{"compound": "rubidium niobium chloride (Rb2NbCl6)", "space_group": "Fm-3m, No. 225", "system": "at the lattice parameters of Rb2NbBr6", "method": "DFT-PBEsol", "Poisson's ratio νH in the Hill approximation": 0.200, "isotropic aggregate VP [km s⁻¹]": 1.674, "polycrystalline shear wave velocity [km s⁻¹]": 1.025, "Debye temperature from elastic constants [K]": 106.6}